First-principles data

r2SCAN+rVV10//rev-vdW-DF2 predicts that the dissociation step *CCHC(CC)CHCHCC → *CCHCCHCHCC + *C2 on O/Ru(0001) with 7.9 O atoms per nm² already on the surface (1.02 nm² cell) (remark: not checked against measurements; the layer rearranges into a higher form than its reference, and a lower one may exist) has a reaction energy (each species adsorbed separately) of 0.66 eV.

DFT (r2SCAN) gives zinc at the (001) twist boundary (Σ5) of fcc copper (substituting for Cu, 3.13 solute atoms per nm²) a shortest Zn-Cu distance of 2.62 Å, a Bader charge of the Zn solute of 0.27 e and an expansion normal to the boundary, relative to the clean one of 0.05 Å.

DFT (PBEsol) gives anatase-type TiO2 ((100) film at 0% biaxial strain, space group I41/amd) (remark: not checked against measurements) a lowest zone-center optical phonon (24-atom cell, no LO-TO splitting) of 69 cm-1 and a highest zone-center optical phonon (24-atom cell, no LO-TO splitting) of 807 cm-1.

ωB97M-V//ωB97X-D3(BJ) predicts that the gas-phase ion-pair formation e⁻ + GeMe3(OPh) → GeMe3⁺ + OPh⁻ + e⁻ (remark: not checked against measurements) has a thermochemical threshold energy at 0 K of 7.40 eV.

HSE06-D3(BJ)//r2SCAN+rVV10 gives the reaction Hf(NMe2)4 → Hf(NMe2)3* + NMe2* (Hf(NMe2)4 = tetrakis(dimethylamido)hafnium) on amorphous Ta2O5 film surface with an areal OH density of 4.7/nm² (1.27 nm² cell) (remark: r2SCAN+rVV10 missed its lab check on barriers; crowded by its periodic images; one patch of a glass that a learned potential made; the slab has a lower form) an activation barrier (from the adsorbed state) of 0.15 eV and a transition-state energy (relative to the separated reactants) of -2.02 eV.

LAK ΔSCF on r2SCAN geometries predicts that an O atom (of a hydroxyl; neighbours Zn at 1.97 Å (which has 4 O), In at 2.22 Å (5 O), In at 2.46 Å (3 O); H at 0.975 Å; 0.97 Å from the defect) at interstitial H (charge -1; as a hydroxyl; nearest metals Zn at 2.5 Å, In at 2.5 Å, In at 2.6 Å, Zn at 2.6 Å and In at 3.6 Å) in low-density a-InGaZnO4 (ρ = 5.24 g/cm³) (remark: a learned potential made the glass; metals trap two of the electrons, and in HSE06 such forms are almost never as stable as charge +1; includes a lasting rearrangement of the glass; without the cell's charged background, about 0.2 eV higher per unit of positive charge) has a core-level O 1s binding-energy shift (relative to its element's mean in the defect-free film) of 1.18 eV.

scalar-relativistic MP2 predicts that a pair of neutral Al and V atoms in vacuum (lowest electronic state found, relative to the separate atoms) (remark: not checked against measurements) has an interaction energy (1 Å apart) of 67.23 eV, an interaction energy (1.1 Å apart) of 41.41 eV, an interaction energy (1.2 Å apart) of 26.19 eV, an interaction energy (1.3 Å apart) of 16.94 eV, an interaction energy (1.4 Å apart) of 10.66 eV and an interaction energy (1.5 Å apart) of 7.543 eV.

rev-vdW-DF2 predicts that an ordered monolayer of the phosphonic acid C10H6F17O3P (R-PO(OH)2 → RPO3H* + ½ H2, R = 1H,1H,2H,2H-perfluorodecyl) on bare (111)-oriented silver surface (2.32 molecules per nm², 1 per cell) (remark: this kind of calculation missed its lab check; such changes were mostly too negative) has a change in work function on coating of 0.79 eV.

CCSD(T)//PBE0-D3(BJ) gives the gas-phase reaction BFCl2 → BFCl + Cl (remark: not checked against measurements) a bond dissociation enthalpy at 298 K of 497.5 kJ/mol.

CCSD(T)//PBE0-D3(BJ) gives the gas-phase reaction Ti(GeH3)(NMe2)3 → Ti(NMe2)3 + GeH3 (remark: not checked against measurements) a bond dissociation enthalpy at 298 K of 262.8 kJ/mol.

ωB97X-D3(BJ) gives gaseous TiBr4⁻ (doublet, anion of: titanium tetrabromide) a Ti-Br distance (center to ligand) of 2.420 Å, a smallest Br-Ti-Br angle of 106 degrees and a largest Br-Ti-Br angle of 112 degrees.

r2SCAN+rVV10 predicts that the reaction Zr* + 4 F* + 2 HCOOH(g) → Zr vacancy + ZrF2(HCOO)2(g) + 2 HF(g) at a top Zr atom (originally bonded to 6 F) on β-ZrF4(-111) surface (1.80 nm² cell) (remark: this method missed its lab check on which materials etch) has an overall reaction energy per atom removed of 3.13 eV.

ωB97M-V//ωB97X-D3(BJ) gives the protonolysis reaction AlCl3 + CH3CH(CH3)OH → Al(CH3CH(CH3)O)Cl2 + HCl in the gas phase a reaction enthalpy at 298 K of 11.3 kJ/mol, a Gibbs energy of reaction at 100 °C and 1 bar of 21.1 kJ/mol, a Gibbs energy of reaction at 200 °C and 1 bar of 24.5 kJ/mol, a Gibbs energy of reaction at 300 °C and 1 bar of 28.0 kJ/mol and a Gibbs energy of reaction at 400 °C and 1 bar of 31.5 kJ/mol.

LAK with a full core hole on r2SCAN geometries predicts that an O atom (neighbours Ga at 1.89 Å (which has 5 O), In at 2.02 Å (6 O), In at 2.19 Å (5 O)) in a-InGaO (In:Ga = 1:1) (defect-free, quenched sample 1, 1 eV broadening, energy scale calibrated to ZnO's measured peak) (remark: such values missed their lab check; a learned potential made the glass) has an onset of the O K-edge absorption (where the cross-section reaches 0.25 Mb) of 531.37 eV, a centroid of the O K-edge absorption (over 528 to 548 eV) of 538.63 eV, a peak energy of the O K-edge absorption (1st of 4 peaks) of 533.0 eV, a peak energy of the O K-edge absorption (2nd of 4 peaks) of 536.2 eV, a peak energy of the O K-edge absorption (3rd of 4 peaks) of 540.4 eV and a peak energy of the O K-edge absorption (4th of 4 peaks) of 542.5 eV.

rev-vdW-DF2 gives the reaction Al(N(CH3)2)3Cl* → Al(N(CH3)2)2Cl* + N(CH3)2* on Al-terminated Al3Ta(110) (remark: the barrier may be too low, as DFT didn't follow the whole path) a Al-N distance in the transition state (breaking bond) of 2.94 Å, a magnitude of the transition state's imaginary frequency (rigid slab) of 34 cm-1, a net Bader charge on the adsorbate in the transition state of -1.64 e and a zero-point correction to the forward barrier of -0.06 eV.

rev-vdW-DF2 on r2SCAN+rVV10 geometries predicts that the reaction Si-N + H2 → Si-H + H-N of one molecule with one Si-N bond in a-SiBCN (8 at.% H, Si28B24N54C8H10 supercell) (at one 1.97 Å bond picked for a low transition state, with the attacked Si bonded to 4 N, and the leaving N to 1 B and 3 Si at angles of 82°, 106° and 126° to the bond) (remark: barely checked against measurements; the glass is a bond-switching model; this glass's gap and easiest reactions may be those of defects; probably about 0.2 eV too low, to judge by coupled cluster on molecules) has a transition-state energy (relative to the free gas and the empty glass) of 0.96 eV and an activation barrier (from the molecule's lowest state beside the bond) of 1.10 eV.